[r2SCAN] tetragonal NbMo2Pt in #131: density of electronic states g(E) within roughly 0.4 eV on either side of the Fermi level = 1.079 states/eV per atom
[vdW-DF3-opt1] cubic CaRhCu4 in #216, neutral vacant copper site, 24-atom supercell: density of electronic states g(E) within roughly 0.4 eV on either side of the Fermi level = 0.432 states/eV per atom
[PBEsol] orthorhombic ordered Ba0.75Sr0.25 in #63, neutral vacant strontium site, 32-atom supercell: density of electronic states g(E) within roughly 0.4 eV on either side of the Fermi level = 1.496 states/eV per atom
[r2SCAN] monoclinic Ca3Mg7Ag4 in #12, lead dopant on a magnesium site (site 4 of 4), 1 out of 21: density of electronic states g(E) within roughly 0.4 eV on either side of the Fermi level = 0.484 states/eV per atom
[rev-vdW-DF2] Nb in Im-3m: density of electronic states g(E) within roughly 0.4 eV on either side of the Fermi level = 1.445 states/eV per atom
[r2SCAN] SnSi3C2Ge2 in Pm, In substituting for Sn (site 1 of 2), 1 in 4: density of electronic states g(E) within roughly 0.4 eV on either side of the Fermi level = 0.092 states/eV per atom
[r²SCAN+SOC] triclinic Ti5Co2 in #2, scandium dopant on a titanium site (12-fold site), 1 out of 20: density of electronic states g(E) within roughly 0.4 eV on either side of the Fermi level = 0.919 states/eV per atom
[HSE06] Sc5MoN6 in C2/m: density of electronic states g(E) within roughly 0.4 eV on either side of the Fermi level = 0.318 states/eV per atom
[r2SCAN] cubic LiPd2 in #227: density of electronic states g(E) within roughly 0.4 eV on either side of the Fermi level = 0.423 states/eV per atom
[r2SCAN] monoclinic CaAg2Cu9 in #12: density of electronic states g(E) within roughly 0.4 eV on either side of the Fermi level = 0.314 states/eV per atom
[PBEsol] tetragonal La2Fe2GeSi in #99, neutral germanium antisite on the silicon site, 24-atom supercell: density of electronic states g(E) within roughly 0.4 eV on either side of the Fermi level = 0.933 states/eV per atom
[SG4] rhombohedral PtNi3GeSi3 in #146, aluminum dopant on a germanium site, 1 out of 4 (remark: doubtful: the average over energy may be far from the value at the Fermi level itself, and can even change the other way): density of electronic states g(E) within roughly 0.4 eV on either side of the Fermi level = 0.384 states/eV per atom
[r2SCAN] monoclinic RhNi5Cu6 in #10: density of electronic states g(E) within roughly 0.4 eV on either side of the Fermi level = 1.097 states/eV per atom, spin polarization P close to the Fermi level = -55.38 %, maximum atom-resolved spin moment = 0.601 μB
[PBEsol] La2IrSn8 in Cmmm, Bi substituting for Sn (site 2 of 3), 1 in 24: density of electronic states g(E) within roughly 0.4 eV on either side of the Fermi level = 0.462 states/eV per atom
[r2SCAN] Mn4Al3Zn in I4/mmm: density of electronic states g(E) within roughly 0.4 eV on either side of the Fermi level = 0.538 states/eV per atom, spin polarization P close to the Fermi level = -40.11 %, maximum atom-resolved spin moment = 3.084 μB, E_mix (ref. MnAl and MnZn, both P4/mmm) = 10.18 meV per atom
[LDA] trigonal Zr3TiSeTe7 in #156: density of electronic states g(E) within roughly 0.4 eV on either side of the Fermi level = 0.438 states/eV per atom